(2×2)-O/Ru(0001) (0.25 ML, hcp hollow), O atom (in ClMoO2; bonded to Mo) of the adsorbed product of the step MoO2Cl2 → MoO2Cl* + Cl*, adsorbate coverage of 0.99 per nm² | r2SCAN ΔSCF on r2SCAN+rVV10 geometries (remark: its lab check passed, but had no case like this; the product may have lower forms) | O 1s XPS peak position on a Fermi-referenced binding-energy scale calibrated with one measured line 529.65 eV
gaseous N2, N2 bath gas at 100 Pa, reactant at 10 Pa | unimolecular rate theory on r2SCAN-D4//PBE0-D3(BJ) (remark: the same calculation in ωB97M-V missed its lab check on main-group rates) | log10 of the upper limit to the total single-step unimolecular decomposition rate in s⁻¹ at 100 °C -120.0 | log10 of the upper limit to the total single-step unimolecular decomposition rate in s⁻¹ at 200 °C -93.3 | log10 of the upper limit to the total single-step unimolecular decomposition rate in s⁻¹ at 300 °C -75.9 | log10 of the upper limit to the total single-step unimolecular decomposition rate in s⁻¹ at 400 °C -63.7
WCl6 + AlH3 → WHCl5 + AlH2Cl TS (ligand exchange, gas phase), singlet-state reaction | ωB97X-D3(BJ) | forming Al–Cl bond length 2.40 Å | Mayer bond order of the developing aluminum–chlorine bond 0.42
polar o-HfO2 co-doped on the cation sublattice with Al (6.25%) and Ta (6.25%), Hf28Al2Ta2O64 SQS (one configuration), (001) film, in-plane strain -2% biaxial, single domain, long axis labelled 1, polarization axis labelled 3 with its sense taken from the fluorite parent | DFT (PBEsol) (remark: not checked against measurements) | elastic stiffness constant C11 436 GPa | elastic stiffness constant C22 399 GPa | elastic stiffness constant C33 409 GPa | elastic stiffness constant C23 150 GPa | elastic stiffness constant C13 132 GPa | elastic stiffness constant C12 187 GPa